DFT results

| formula | system | theory | work function [eV] |
|---|---|---|---|
| Sc4TiSb5 | thin film exposing the (001) face, around 14 Å thick, {100} surface in the parent cubic setting | HSE | 4.14 |